Calculated properties

TiWCoCu (space group Pm) by DFT-r2SCAN → density of states within about 0.4 eV of the Fermi energy 0.604 states/eV per atom, degree of spin polarisation around E_F -6.75 %
orthorhombic Cr4CoNiB4 (space group Pmmm), 1/1 SL by r2SCAN-L → density of states within about 0.4 eV of the Fermi energy 0.715 states/eV per atom
Co2ZrSi2 (space group I4/mmm) by WC → density of states within about 0.4 eV of the Fermi energy 0.592 states/eV per atom
Sr2FeRuO6 (space group Fm-3m) by DFT (LDA) → density of states within about 0.4 eV of the Fermi energy 0.578 states/eV per atom, degree of spin polarisation around E_F 38.63 %, maximum spin magnetic moment on a single atom 3.491 μ_B
tetragonal NbWGa (space group I4mm) by DFT-PBEsol → density of states within about 0.4 eV of the Fermi energy 0.486 states/eV per atom
orthorhombic CuNiO2 (space group Pmmm), 3/3 SL by DFT-r2SCAN → density of states within about 0.4 eV of the Fermi energy 0.496 states/eV per atom, VRH shear modulus G 36.39 GPa, E_Hill 102.6 GPa, ν_VRH 0.409, isotropic aggregate V_P 6.131 km s⁻¹, S-wave velocity of the polycrystalline material 2.404 km s⁻¹
orthorhombic CsKAgF5 (space group Pmm2), 2/2 SL by DFT-r2SCAN → density of states within about 0.4 eV of the Fermi energy 0.441 states/eV per atom
BaSrAu2Si2 (space group P-6m2), 2 + 2 superlattice by DFT-HSE06 → density of states within about 0.4 eV of the Fermi energy 0.469 states/eV per atom
orthorhombic ZrIr2Si (space group Cmcm) by DFT-PBEsol → density of states within about 0.4 eV of the Fermi energy 0.564 states/eV per atom
cubic YCd3 (space group Fm-3m) by DFT-PBEsol → density of states within about 0.4 eV of the Fermi energy 0.329 states/eV per atom
cubic Zr3AlC (space group Pm-3m) by DFT-HSE06 (remark: doubtful: the average over energy may be far from the value at the Fermi level itself, and can even change the other way) → density of states within about 0.4 eV of the Fermi energy 0.379 states/eV per atom
Co2Cu2NiAg (space group Amm2), 1 + 1 superlattice by DFT-PBEsol → density of states within about 0.4 eV of the Fermi energy 1.143 states/eV per atom, degree of spin polarisation around E_F -69.29 %, maximum spin magnetic moment on a single atom 1.693 μ_B
Ba4Hg3Ga (space group Pmm2) by rMS-RPBEl → density of states within about 0.4 eV of the Fermi energy 0.871 states/eV per atom
trigonal PdTeSe (space group P-3m1), 4/4 SL by HSEsol → density of states within about 0.4 eV of the Fermi energy 0.345 states/eV per atom
trigonal La2AuZnSiGe (space group P3m1), 2/2 SL by SOGGA → density of states within about 0.4 eV of the Fermi energy 0.649 states/eV per atom
hexagonal HfRuSi (space group P-6m2) by MS-B86bl → density of states within about 0.4 eV of the Fermi energy 0.646 states/eV per atom